Computed values

formula; space group; case; theory; remark; surface energy [J/m2]
(112̄0)-oriented SnCdPb₃S₅ surface; R3m; 6.1-Å-thick slab; MACE-MPA-0 (machine-learned potential); -; 0.3
(100)-oriented Fe₄ZrSi₂ surface; P4₂/mnm; 10.3-Å-thick slab; PET-OMat-S (machine-learned potential); -; 2.5
(010)-oriented LaAsS surface; Pnma; 3.9-Å-thick slab; PBEsol; -; 0.8
IrAl2; P-62m; (10-10) surface, 6.1 Å film; HISS; doubtful: it includes the strain energy of another functional's geometry; 2.1
(010)-oriented Cu₂ThBa₂S₅ surface; C2/m; 8.1-Å-thick slab; PET-MAD-S 1.6 (machine-learned potential); -; 0.8
(100)-oriented AuRh₂La₂ surface; P4/mbm; 7.4-Å-thick slab; HSE06; doubtful: it includes the strain energy of another functional's geometry; 1.1
(100)-oriented AgYSSe surface; P2₁; 12.5-Å-thick slab; PET-MAD-S 1.6 (machine-learned potential); -; 0.6
(100)-oriented CrWB₂ surface; I4₁md; 6.0-Å-thick slab; SevenNet-l3i5 (machine-learned potential); -; 3.3
(010)-oriented ZnNa₂PH surface; P2₁/m; 9.9-Å-thick slab; PET-MAD-S 1.6 (machine-learned potential); -; 0.6
LaPd2Ga; R-3m; (11-20) surface, 8.8 Å film; r2SCAN; -; 1.2
LaAu2Ag2; I4/mmm; (100) surface, 6.0 Å film; LDA; doubtful: it includes the strain energy of another functional's geometry; 1.3
WCo5; P-62m; (10-10) surface, 7.5 Å film; HSE06; doubtful: it includes the strain energy of another functional's geometry; 1.7